Computed values

compound & space group & method & result \\
\hline
Mn(SO₄)₂·2H₂O & P1̄ & r²SCAN+U+rVV10 & μ_Mn 2.61 μB \\
CmPoBr & P4/nmm & r²SCAN+rVV10 & μCm 6.86 μB; μ_Po -0.06 μB \\
PuHF & P4/nmm & DFT (r2SCAN) & μ_Pu 4.70 μB; μ_H 0.04 μB \\
Co₃CeB₂ & P6/mmm & DFT (r2SCAN) & μ_Ce 0.54 μB \\
RhFe₃O & Pm3̄m & DFT (r2SCAN) & μ_Fe 2.83 μB; μ_Rh 0.90 μB; μ_O 0.09 μB \\
Ag₂CoSc₅ & Pbam & DFT (r2SCAN) & μ_Co -1.09 μB \\
CaEu₂B₂O₆ & C2/m & DFT (r2SCAN) & μ_Eu 6.78 μB \\
Ti₂Pu₂O₅S₂ & I4/mmm & DFT (r2SCAN) & μ_Pu 4.37 μB; μ_Ti 0.10 μB; μ_S -0.05 μB \\